First-principles data

[ωB97X-D3(BJ)] gaseous MoCpH(CO)2⁺, doublet, cation of: dicarbonyl(cyclopentadienyl)hydridomolybdenum: cyclopentadienyl–molybdenum–hydrogen angle = 97 degrees